Simulation summary

Formula & Symmetry & System & Method & Remark & Conduction-band effective mass [m0] & experiment \\
\hline
monoclinic GeSi$_{2}$O$_{6}$ & C2 & - & PBE & - & 0.54 & - \\
InSc2AlO6 & R3 & +0.5% biaxial strain in the (0001) plane & PBEsol & - & 0.45 & - \\
Ruddlesden-Popper Sr$_{2}$TiO$_{4}$ & I4/mmm & at 2 GPa & r2SCAN & doubtful & 0.64 & - \\
orthorhombic In$_{2}$AlN$_{3}$ & Immm & - & WC & - & 0.13 & - \\
tetragonal Ga$_{4}$NP$_{3}$ & P-4m2 & +6.75% shear strain between [100] and [001] & r2SCAN & - & 0.13 & - \\
MgCd3S4 & R3m & +2.4% uniaxial strain along [0001] & PBEsol & doubtful: the differences between the cells may be largely numerical noise or rounding & 0.15 & - \\
rhombohedral In$_{2}$O$_{3}$ & - & -1.6% biaxial strain in the (0001) plane & PBEsol & - & 0.16 & unstrained In2O3 (Ia-3): electron mass 0.3 m_e (density-of-states) \\
hexagonal ScGa$_{2}$AlO$_{6}$ & P-6m2 & - & PBEsol & - & 0.28 & - \\
trigonal YInN$_{2}$ & P3m1 & - & RPBE & - & 0.13 & - \\
orthorhombic Ca$_{2}$ScTaO$_{6}$ & Pmm2 & on the lattice of Pb2ScTaO6 & PBE & doubtful & 0.97 & - \\
wurtzite AlSb & P63mc & -3% biaxial strain in the (0001) plane & LDA & - & 0.27 & unstrained AlSb (F-43m): electron mass 0.3 m_e (optical) \\
NbMo2ReS8 & - & sheet, +2% biaxial strain in its plane & PBEsol & doubtful & 0.55 & - \\